MGGAC gives the (110) surface of Hf2MoIn (P4/mmm) (7.2 Å film) a density of states within about 0.2 eV of the Fermi level of 0.945 states/eV per atom.
hybrid DFT (HSE06) predicts that the (11-20) surface of YFeGe2 (R-3m) (4.0 Å film) (remark: not the ground state) has a density of states within about 0.2 eV of the Fermi level of 0.303 states/eV per atom, a spin polarisation near the Fermi level of -36.45 % and a largest spin moment on one atom of 2.894 μB.